crystal  symmetry  case  theory  length of the most stretched Be–N bond at 0% tensile strain [Å]  length of the most stretched Be–N bond at 1% tensile strain [Å]  length of the most stretched Be–N bond at 2.5% tensile strain [Å]  length of the most stretched Be–N bond at 5% tensile strain [Å]  length of the most stretched Be–N bond at 7.5% tensile strain [Å]  length of the most stretched Be–N bond at 8.8% tensile strain [Å]
GaN  P63mc  ordered Be-for-Ga substitution (1 per 8 Ga sites), WZ structure, P3m1 Ga7BeN8 cell, charge state q = 0, tension ∥ [0001], other σ_ij = 0  DFT-r2SCAN  1.776  1.791  1.814  1.861  1.979  2.111